When Ge substituting for In in bixbyite indium oxide (indium site of S6 point symmetry, charge q = +1, scattering from mobile carriers omitted, [defect] = 1 × 10²⁶ m⁻³) is calculated with r2SCAN + T-matrix and Boltzmann transport (remark: this method missed its lab check on dopants that give free carriers), the mean inverse phonon lifetime at 0.5 THz from the defect mass difference alone is 0.0021 ns⁻¹, the mean inverse phonon lifetime at 1 THz from the defect mass difference alone is 0.033 ns⁻¹, the mean inverse phonon lifetime at 1.5 THz from the defect mass difference alone is 0.17 ns⁻¹, the mean inverse phonon lifetime at 2 THz from the defect mass difference alone is 0.60 ns⁻¹, the mean inverse phonon lifetime at 3 THz from the defect mass difference alone is 6.7 ns⁻¹ and the mean inverse phonon lifetime at 4 THz from the defect mass difference alone is 15 ns⁻¹.
We ran r2SCAN+rVV10//rev-vdW-DF2 on Ti(N(CH3)2)2(NH2)Cl adsorbed on N/Ti-terminated TiN(100) (remark: the same calculation in rev-vdW-DF2 missed its lab check) and found that its formation energy (reference states: Ti(s), CH4(g), NH3(g), HCl(g), H2(g)) is -2.68 eV.
When diffusion of the interstitial O along the Σ3 (112)[1-10] symmetric tilt grain boundary in CsCl-type IrAl is calculated with r2SCAN meta-GGA (remark: not checked against measurements), the migration activation energy Ea,m parallel to [1-10] is 1.58 eV, the migration activation energy Ea,m parallel to [11-1] is 1.96 eV, the lowest-direction migration energy relative to bulk is 1.32 eV and the migration barrier in the easiest direction minus the bulk's, plus the segregation energy is -0.74 eV.
When the gas-phase dissociative ionization e⁻ + RuI4 → RuI3 + I⁺ + 2 e⁻ is calculated with PBE0-D3(BJ)//ωB97X-D3(BJ) (remark: not checked against measurements; includes a large, rough spin-orbit shift), the thermochemical threshold Eth(0 K) is 12.11 eV.